* orthorhombic ScY2Se3 (Immm): DFT-r2SCAN average Bader charge of Y 1.69 e, average Bader charge of Sc 1.56 e, average Bader charge of Se -1.65 e